According to rev-vdW-DF2, a parallel bilayer of GaSe midway between AbbA BccB and AbbA CaaC stacking (sites lettered from the bottom, anions in capitals, in an applied vertical field D/ε0, positive upward, atoms held fixed) (remark: not checked against measurements) has an energy relative to AbbA BccB stacking at 2 V/nm of 14.00 meV per unit cell.